Computed values

* the fcc Cu(111) / Y-terminated C15 Al2Y(111) junction, listed from the bottom up, matched at 19:4 surface cells, strained by up to 0.4%, each crystal's close-packed rows turned from the last one's by 23°: r2SCAN + Landauer transport (remark: this method missed its lab check on sharp joins of pure metals; an idealized interface) RA product 1.74 fΩ m², mean electron reflection probability for incidence from the lower Cu 73.4 %, mean R for electrons entering the interface from the upper Al2Y 29.4 %, G/A (Landauer) 0.2961 ×10¹⁵ S/m²
* thermal ALD of Mo on Mo(110) using Mo(C6H6)(CO)3 and (CH3)2NNH2, doses: 10 Pa for 2 s then 100 Pa for 10 s, with 5 s purges: a mean-field microkinetic model on optB88-vdW//rev-vdW-DF2 (worse than guessing on published processes) (remark: this model missed its lab check; the model has no sink for the precursor's carbon, so any that stays limits growth; no growth of Mo, with solid C favoured; that may be false, as this functional puts deposition too far uphill; the lack of growth may be false, as a ligand can't leave in the model) net Mo GPC at 100 °C 0.00 atoms/nm²
* aqueous half-reaction [WO(OH)(H2O)4]²⁺ + e⁻ ⇌ [W(OH)3(H2O)3]⁺: r2SCAN-D4/SMD//B3LYP-D4 with no outer waters and a literature proton hydration energy (remark: the same calculation in ωB97M-V/SMD missed its lab check; the method's mean absolute error on like measurements is 0.26 V) standard electrode potential vs SHE -0.45 V
* amorphous HfO2 with 6.7 OH/nm², dichlorobis(cyclopentadienyl)hafnium adsorbed on a full inhibitor layer of acetylacetone (enol) (bound by Hacac + OH* → C5H7O2* + H2O; 3.3 per nm²), less one molecule per cell,, A = 1.19 nm² per cell: transition-state theory on r2SCAN+rVV10 (remark: not checked against measurements; one patch of a glass that a learned potential made; with estimated vibrations) Arrhenius activation energy Ea,des for desorption of the intact molecule, T = 250 °C 0.56 eV, log10 of the prefactor of molecular desorption in s⁻¹ at 250 °C 17.6, log10 of the rate constant for non-dissociative desorption in s⁻¹ at 150 °C 10.9, log10 of the rate constant for non-dissociative desorption in s⁻¹ at 250 °C 12.2, log10 of the rate constant for non-dissociative desorption in s⁻¹ at 350 °C 13.1
* gas-phase reaction [MoO2Cl2]2 → 2 MoO2Cl2: ωB97M-V//PBE0-D3(BJ) (remark: not checked against measurements; the dimer is a loose pair) enthalpy change of dissociation at 298 K 23.1 kJ/mol, Gibbs free energy of reaction at 298 K and 1 bar -27 kJ/mol, Gibbs free energy of reaction at 500 K and 1 bar -65 kJ/mol, Gibbs free energy of reaction at 700 K and 1 bar -103 kJ/mol
* amorphous In-Ga oxide (In:Ga = 1:1), In atom (with a share of the trapped electrons; neighbours O at 2.15, 2.23, 2.31, 2.48, 2.56 and 2.58 Å; nearest metal In at 2.87 Å; 3.04 Å from the defect) at interstitial H (charge -1; as a hydroxyl; nearest metals In at 2.7 Å, In at 2.7 Å, Ga at 2.9 Å, In at 3.0 Å and In at 3.0 Å): r2SCAN meta-GGA (remark: not checked against measurements; a learned potential made the glass; metals trap two of the electrons, and in HSE06 such forms are almost never as stable as charge +1; without the cell's charged background, about 0.2 eV higher per unit of positive charge; with the core hole its sign may differ) In 1s BE shift (initial state only) vs. mean In BE of the defect-free film 0.30 eV, ΔEB(In 1s, initial state) with respect to the same site in the defect-free cell 0.17 eV
* non-crystalline SiO2 carrying 4.1 Si-CH3 terminations per nm² of surface, C atom (in a molecule with no bond to the surface; bonded to H, 2 C and Zr; one of 5 alike) of intact adsorbed ZrCp(NMe2)3, at a coverage of 0.69/nm²: HSE06 ΔSCF on r2SCAN+rVV10 geometries (remark: not checked against measurements; one small patch, and a learned potential made the glass) core-level C 1s binding-energy shift (relative to C bonded to H, 2 C and Zr in gaseous ZrCp(NMe2)3) -0.82 eV
* amorphous form of InGaZnO4, Zn atom (bonded to 5 O; 3.08 Å from the defect) at an O vacancy holding one H (charge +1; as H on metal; the missing O was bonded to 1 In, 1 Ga and 2 Zn; nearest metals Ga at 2.0 Å, Zn at 2.2 Å, Zn at 2.4 Å, In at 3.0 Å and Ga at 3.1 Å): LAK on r2SCAN geometries (remark: such values missed their lab check; a learned potential made the glass; the sign means little, as η is near 1) ⁶⁷Zn quadrupole coupling constant (C_Q) -14.6 MHz